Simulation summary

Crystal & Symmetry & lab value & Theory & Calculated E_gap [eV] \\
\hline
BiNbO4 (bismuth niobate) & Cmmm & BiNbO4 (phase not stated): band gap = 2.6 eV & PBEsol & 1.4 \\